Calculations on a pair of neutral Zn and Ir atoms in vacuum (lowest electronic state found, relative to the separated-atom limit) with scalar-relativistic PBE0 (remark: not checked against measurements; lacks spin-orbit coupling, which matters here) yield an interaction energy ΔE_int at 1.6 Å of 10.19 eV, an interaction energy ΔE_int at 1.8 Å of 2.946 eV, an interaction energy ΔE_int at 2 Å of 0.164 eV and an interaction energy ΔE_int at 2.2 Å of -0.843 eV.

With HSE06 on r2SCAN geometries, we obtain for an extra magnesium atom in compacted amorphous SiO2 (Fermi level at the middle of the band gap) (remark: not checked against measurements; the glass is a bond-switching model) a thermodynamically stable charge state of 2 e.

Calculations on one impact of a neutral 25 eV F atom on m-HfO2(-111) fluorinated to 18.3 F atoms/nm² (incident along the normal, on a line that passes 1.14 Å from F 1.0 Å above the top and 1.30 Å from Hf 0.5 Å below the top, slab at 0 K, at the moment of the greatest force on the projectile) with RPBE on r2SCAN geometries (remark: not checked against measurements; one trajectory, not a mean) yield a potential energy relative to the slab at rest and the projectile at infinity of 12.11 eV.

With scalar-relativistic MP2, we obtain for a pair of neutral Si and Ta atoms in vacuum (lowest-lying state found, unrestricted orbitals) (remark: unlike r2SCAN's) a net number of unpaired electrons at 1.6 Å of 1 and a net number of unpaired electrons at 2.2 Å of 1.

With HSE06-D3(BJ)//r2SCAN+rVV10, we obtain for the reaction Sc* + 3 F* + 2 pyridine(g) → Sc vacancy + ScF3(py)2(g) (py = pyridine) at a top Sc atom (originally bonded to 5 F) on ScF3(100) at its fivefold site (1.62 nm² cell) (remark: not checked against measurements; the vacancy's form may be peculiar to r2SCAN+rVV10) an overall reaction energy per atom removed of 3.21 eV.

With RPBE on rescaled r2SCAN geometries, we obtain for a free-standing 0.63 nm thick (110) film of RhAl [Pm-3m] (3 atomic layers, with 8 N atoms/nm² adsorbed in an ordered layer on the top face) (remark: functionals differ widely on its moments) a density of states at the Fermi energy per conductor atom of 0.681 states/(eV atom).

With ωB97M-V//ωB97X-D3(BJ), we obtain for gaseous SeMe(NHMe) (name: methyl(methylamido)selenium) a change in cation energy upon geometry optimization from the neutral structure of -0.94 eV.

With r2SCAN molecular dynamics, we obtain for one impact of a neutral 15 eV He atom on bare W(100) (incident along the normal, on a line that passes 1.45 Å from W at the top and 1.70 Å from W at the top, slab at 0 K, depths below the host's highest atom, negative above it) (remark: one trajectory, not a mean) a ΔPE at 89.4 fs of 1.65 eV.

Calculations on an In atom (bonded to 6 O; 2.78 Å from the defect) at interstitial H (charge -1; as a hydroxyl; nearest metals Ga at 2.7 Å, In at 2.8 Å, In at 2.8 Å, Zn at 2.9 Å and In at 2.9 Å) in amorphous InGaZnO4 with HSE06 on r2SCAN geometries (remark: such values missed their lab check, which had only other elements; a learned potential made the glass; it may ionize in a larger cell; metals trap two of the electrons, and in HSE06 such forms are almost never as stable as charge +1) yield a ¹¹⁵In C_Q of 146 MHz.

With B2GP-PLYP-D3(BJ)//ωB97X-D3(BJ), we obtain for the gas-phase ion-pair formation e⁻ + SiCpF2 → SiF2⁻ + Cp⁺ + e⁻ (remark: not checked against measurements) a 0 K thermochemical threshold energy of 9.01 eV.

Calculations on aqueous-phase [Pt(OH)3(H2O)3]+ (octahedral coordination, spin singlet) with ωB97M-V/SMD//B3LYP-D4 with 12 explicit outer waters yield a mean total intrinsic atomic orbital (IAO) charge of the outer-shell waters of 0.35 e.

Calculations on substitutional hydrogen on an oxygen site, H_O, in amorphous indium gallium zinc oxide (In:Ga:Zn = 2:3:1) with HSE06 (remark: a learned potential made the glass; not checked against measurements; in r2SCAN it would probably ionise first at some sites) yield a std. dev. over sites of the lowest single-hop barrier, H from metal to hydroxyl, charge +1 of 0.34 eV and a site-to-site variation (standard deviation) of the lowest single-step migration energy, H moving among metals at charge +1 of 0.61 eV.